DFT results

Formula; System; Functional; Remark; Surface segregation energy from a substitutional site in bulk W, solute at its most stable site on either fracture surface (negative if bound) [eV]
Si at the Σ5 (310)[001] symmetric tilt grain boundary in bcc W; one solute atom per 0.79 nm²; r2SCAN; not checked against measurements; -2.77